orthorhombic Sc3InSe4 in Cmmm, no. 65 / r²SCAN+rVV10 / net spin moment: 0.00 Bohr magnetons per atom
rhombohedral HfN in R-3m, no. 166 / DFT (PBEsol) / net spin moment: 0.00 Bohr magnetons per atom
rhombohedral ZnInSbTe in R3m, no. 160 / r²SCAN+rVV10 / net spin moment: 0.00 Bohr magnetons per atom
tetragonal HgWI6 in P42/mcm, no. 132 / r²SCAN+rVV10 / net spin moment: 0.05 Bohr magnetons per atom